Computed values

crystal	case	functional	result
isolated neutral Ca–Sb diatomic system	lowest-lying electronic state obtained	scalar-relativistic r2SCAN	ε<sub>HOMO</sub>(R = 1.2 Å) -3.09 eV; ε<sub>HOMO</sub>(R = 1.3 Å) -3.52 eV; ε<sub>HOMO</sub>(R = 1.4 Å) -3.51 eV; ε<sub>HOMO</sub>(R = 1.5 Å) -3.52 eV; ε<sub>HOMO</sub>(R = 1.6 Å) -3.55 eV; ε<sub>HOMO</sub>(R = 1.8 Å) -3.70 eV
isolated neutral H–Cs diatomic system	lowest-lying electronic state obtained	scalar-relativistic r2SCAN	ε<sub>HOMO</sub>(R = 1.2 Å) -1.97 eV; ε<sub>HOMO</sub>(R = 1.3 Å) -2.20 eV; ε<sub>HOMO</sub>(R = 1.4 Å) -2.42 eV; ε<sub>HOMO</sub>(R = 1.5 Å) -2.62 eV; ε<sub>HOMO</sub>(R = 1.6 Å) -2.80 eV; ε<sub>HOMO</sub>(R = 1.8 Å) -3.05 eV
isolated neutral Ca–Se diatomic system	lowest-lying electronic state obtained	scalar-relativistic r2SCAN	ε<sub>HOMO</sub>(R = 2 Å) -4.20 eV; ε<sub>HOMO</sub>(R = 2.2 Å) -4.48 eV
isolated neutral Sc–Tl diatomic system	lowest-lying electronic state obtained	scalar-relativistic r2SCAN	ε<sub>HOMO</sub>(R = 0.7 Å) -3.85 eV; ε<sub>HOMO</sub>(R = 0.8 Å) -2.97 eV; ε<sub>HOMO</sub>(R = 0.9 Å) -2.31 eV; ε<sub>HOMO</sub>(R = 1 Å) -3.56 eV; ε<sub>HOMO</sub>(R = 1.1 Å) -3.50 eV; ε<sub>HOMO</sub>(R = 1.2 Å) -3.24 eV
isolated neutral H–C diatomic system	lowest-lying electronic state obtained	scalar-relativistic r2SCAN	ε<sub>HOMO</sub>(R = 0.25 Å) -7.84 eV; ε<sub>HOMO</sub>(R = 0.3 Å) -7.51 eV; ε<sub>HOMO</sub>(R = 0.35 Å) -7.28 eV; ε<sub>HOMO</sub>(R = 0.4 Å) -7.13 eV; ε<sub>HOMO</sub>(R = 0.45 Å) -7.02 eV; ε<sub>HOMO</sub>(R = 0.5 Å) -6.95 eV
isolated neutral Si–As diatomic system	lowest-lying electronic state obtained	scalar-relativistic r2SCAN	ε<sub>HOMO</sub>(R = 0.5 Å) -1.84 eV; ε<sub>HOMO</sub>(R = 0.6 Å) -1.15 eV; ε<sub>HOMO</sub>(R = 0.7 Å) -2.35 eV; ε<sub>HOMO</sub>(R = 0.8 Å) -2.93 eV; ε<sub>HOMO</sub>(R = 0.9 Å) -3.32 eV; ε<sub>HOMO</sub>(R = 1 Å) -3.67 eV
an isolated pair of neutral H and La atoms	lowest electronic state found	scalar-relativistic r2SCAN	ε<sub>HOMO</sub>(R = 0.05 Å) -3.12 eV; ε<sub>HOMO</sub>(R = 0.07 Å) -3.10 eV; ε<sub>HOMO</sub>(R = 0.1 Å) -2.86 eV; ε<sub>HOMO</sub>(R = 0.125 Å) -3.11 eV; ε<sub>HOMO</sub>(R = 0.15 Å) -3.37 eV; ε<sub>HOMO</sub>(R = 0.2 Å) -3.36 eV
system of two uncharged Ti atoms in free space	lowest-lying electronic state obtained	scalar-relativistic r2SCAN	ε<sub>HOMO</sub>(R = 1.8 Å) -3.34 eV
isolated neutral As–Tc diatomic system	lowest-lying electronic state obtained	scalar-relativistic r2SCAN	ε<sub>HOMO</sub>(R = 0.7 Å) -4.08 eV; ε<sub>HOMO</sub>(R = 0.8 Å) -4.03 eV; ε<sub>HOMO</sub>(R = 0.9 Å) -3.97 eV; ε<sub>HOMO</sub>(R = 1 Å) -3.94 eV; ε<sub>HOMO</sub>(R = 1.1 Å) -3.73 eV; ε<sub>HOMO</sub>(R = 1.2 Å) -3.62 eV
isolated neutral Si–Se diatomic system	lowest-lying electronic state obtained	scalar-relativistic r2SCAN	ε<sub>HOMO</sub>(R = 0.5 Å) -2.23 eV; ε<sub>HOMO</sub>(R = 0.6 Å) -1.92 eV; ε<sub>HOMO</sub>(R = 0.7 Å) -2.89 eV; ε<sub>HOMO</sub>(R = 0.8 Å) -3.22 eV; ε<sub>HOMO</sub>(R = 0.9 Å) -3.47 eV; ε<sub>HOMO</sub>(R = 1 Å) -3.79 eV
isolated neutral Ne–Br diatomic system	lowest-lying electronic state obtained	scalar-relativistic r2SCAN	ε<sub>HOMO</sub>(R = 0.15 Å) -4.53 eV; ε<sub>HOMO</sub>(R = 0.2 Å) -4.45 eV; ε<sub>HOMO</sub>(R = 0.25 Å) -3.68 eV; ε<sub>HOMO</sub>(R = 0.3 Å) -3.57 eV; ε<sub>HOMO</sub>(R = 0.35 Å) -3.56 eV; ε<sub>HOMO</sub>(R = 0.4 Å) -3.84 eV
isolated neutral Cr–Ir diatomic system	lowest-lying electronic state obtained	scalar-relativistic r2SCAN	ε<sub>HOMO</sub>(R = 0.7 Å) -4.43 eV; ε<sub>HOMO</sub>(R = 0.8 Å) -4.22 eV; ε<sub>HOMO</sub>(R = 0.9 Å) -4.23 eV; ε<sub>HOMO</sub>(R = 1 Å) -4.22 eV; ε<sub>HOMO</sub>(R = 1.1 Å) -3.38 eV; ε<sub>HOMO</sub>(R = 1.2 Å) -3.49 eV